Calculated properties

Q: What does PBEsol + dilute-defect thermodynamics give for a Mo antisite on the Si site (Mo_Si) in pentamolybdenum trisilicide in I4/mcm, no. 140 (on the 8-fold Wyckoff site (m.2m)) (remark: not checked against measurements)?
A: The effective defect formation energy E_f,eff from the local Arrhenius slope of concentration at 300 °C, stoichiometric compound is 1.33 eV, the E_f^eff (300 °C, 0.2 at.% excess Mo) is 0.00 eV and the E_f^eff (300 °C, 0.2 at.% excess Si) is 2.70 eV.

Task: estimate the r²SCAN+rVV10//rev-vdW-DF2 result for the reaction TaCp(CO)3* → TaCp(CO)2* + CO* on Si-terminated TaSi2(10-12) (remark: this method puts whole depositions too far uphill; the surface itself rearranges).
Answer: ΔEr (each adsorbed species calculated separately) -0.60 eV

Q: What does HSE06-D3(BJ)//r²SCAN+rVV10 with a CCSD(T) cluster correction give for the etch step (*Si)Ge(OH)3 + HCl(g) → *SiH + GeCl(OH)3(g) (HCl breaking the last Ge-Si back bond) on Si(111), with one H on each top Si atom (1.15 nm² cell) (remark: not checked against measurements)?
A: The E_ads of the reactant (negative if bound) is -0.34 eV, the energy of reaction for infinitely separated reactants and products is -0.03 eV, the reaction energy before product desorption (relative to isolated reactants) is -0.35 eV and the desorption energy of the gas-phase product is 0.32 eV.

Task: estimate the harmonic transition-state theory on RPBE//rev-vdW-DF2 result for the reaction RhO(EtCp)* → Rh(EtCp)* + O* on Rh(111).
Answer: log10 kf(200 °C) in s⁻¹ 11.7, log10 kf(300 °C) in s⁻¹ 11.9, log10 kf(400 °C) in s⁻¹ 12.1 and lg(k_rev/s⁻¹) at 300 °C, site-normalised, unit coverages 8.7

Task: estimate the B2GP-PLYP-D3(BJ)//ωB97X-D3(BJ) result for the gas-phase ion-pair formation e⁻ + TaCl3(OiPr) → TaCl3⁻ + OiPr⁺ (rearranged) + e⁻ (remark: not checked against measurements; a ground state's spin is unsure).
Answer: reaction threshold energy from thermochemistry at 0 K 9.15 eV

Q: What does transition-state theory on r²SCAN+rVV10 give for the reaction AlMe2(OiPr) → AlMe(OiPr)* + Me* (AlMe2(OiPr) = isopropoxodimethylaluminium) at a full inhibitor layer of bis(dimethylamino)dimethylsilane (bound by SiMe2(NMe2)2 → SiC6H17N2* + ½ H2; 1.9 per nm²) on bare Ru(0001) surface (1.57 nm² surface unit cell, gas-phase pressure of 10 Pa) (remark: not checked against measurements; from a constrained structure, not a true saddle; the inhibitors move aside, over an unknown barrier; the top may be a constrained point on the way into the layer; with estimated vibrations)?
A: The Arrhenius parameter Ea for the rate constant from the adsorbed state at 250 °C is 0.72 eV, the log10(A / s⁻¹) for the reaction from the adsorbed state at 250 °C is 13.1, the log10 of the surface reaction rate constant relative to the adsorbed state, k in s⁻¹, T = 250 °C is 6.1, the base-10 logarithm of the reverse rate coefficient in s⁻¹ at 250 °C is 6.5 and the log10(r_fwd / s⁻¹) per site at 250 °C, reverse reaction neglected is 3.0.

Task: estimate the ωB97M-V//r²SCAN+rVV10 with a CCSD(T) cluster correction result for the reaction N-BCl2* + NH3 → N-BCl(NH2)* + HCl (co-reactant's ligand exchange; following N-H* + BCl3 → N-BCl2* + HCl; the grafted B is bonded to one NH of the surface) on β-Si₃N₄(0001) with mixed NH₂ (6.0 per nm²) and NH (6.0 per nm²) termination (surface supercell of 1.50 nm²) (remark: not checked against measurements).
Answer: reactant adsorption energy (negative if bound) -0.88 eV, E_rxn (separated products vs. separated reactants) -0.09 eV, energy of the adsorbed products relative to the separated reactants, before desorption -1.08 eV and desorption energy of the gaseous product 0.99 eV

Q: What does ωB97M-V/SMD//B3LYP-D4 give for the combined attack of HF and H₃O⁺ in water that cleaves the Zr–N bond of the oxidized zirconium nitride surface model Zr(OH)₃-NHZr(OH)₃ (pathway with the new ligand coordinating to the metal first, 3 additional explicit waters, preformed etchant complex at 1 mol/L) (remark: this method missed its lab check; includes the metal's uptake of water; the metal may hold too few waters; forms with a further bridge, which can be much lower, were left out)?
A: The ΔGRC relative to isolated reactants (T = 25 °C) is -181.8 kJ/mol, the relative Gibbs energy of TS1 (Zr-F formation, 25 °C, separated reactants taken as zero) is -172.1 kJ/mol, the intermediate free energy referenced to the free reactants (bond not yet broken, entering group other than water bonded to the metal, 25 °C) is -227.4 kJ/mol and the ΔG(separated reactants → product complex) at 25 °C is -288.4 kJ/mol.

Task: estimate the RPBE//rev-vdW-DF2 result for Al(CH3)2F adsorbed on Al/Rh-terminated RhAl(110) (remark: the same calculation in rev-vdW-DF2 missed its lab check on binding energies).
Answer: adsorption free energy in the harmonic approximation at 200 °C and 10 Pa 0.69 eV, adsorption free energy in the harmonic approximation at 300 °C and 10 Pa 0.97 eV and adsorption free energy in the harmonic approximation at 400 °C and 10 Pa 1.25 eV

Q: What does PBEsol give for Al at the coincidence heterointerface of Cu(111) on Si-terminated 3C-SiC(111) (solute coverage 1 atom per 0.72 nm², 13:9 coincidence cell, 13.9° rotation, SiC strained -1.4% and -1.4%) (remark: the same calculation in r2SCAN missed its lab check; an idealized interface, with no sites tried inside the SiC; the conductor would break within itself first)?
A: The Rice-Wang embrittlement energy per solute atom, signed negative for embrittlers and positive for cohesion enhancers, solute ending up on the Cu fracture surface is -0.21 eV.

Q: What does rev-vdW-DF2 give for Al(CH₃)₃F(a) + MoF₄(a) → Al(CH₃)₂F(a) + Mo(CH₃)F₄(a) on a Mo(110) surface?
A: The breaking Al-C bond distance at the TS is 2.51 Å, the TS C···Mo distance (bond formation) is 2.52 Å, the rigid-slab imaginary frequency at the first-order saddle point, given as a positive number is 260 cm^-1, the net Bader charge on the adsorbate in the activated complex is -2.07 e and the ΔZPE‡ (forward) is -0.01 eV.

Task: estimate the PBEsol result for TiO₂ in its anatase form ((001) film clamped to the lattice of SrRuO3, space group P41212, the ideal anatase cell's axes a ≤ b) (remark: not checked against measurements).
Answer: lattice constant a 3.900 Å, unit cell parameter b 3.900 Å, length of lattice vector c 9.118 Å and formula-unit volume 34.67 Å³